Task: estimate the r2SCAN with HSE06 band edges result for the point defect Cl$_{\mathrm{S}}$ in Al4 Ba1 S7 (space group Pmn2$_1$, orthorhombic) (site 2a at 0 0.86 0.52, in the growth that favours it most) (remark: further charges may be stable).
Answer: defect formation energy with E$_F$ halfway between the VBM and CBM 0.19 eV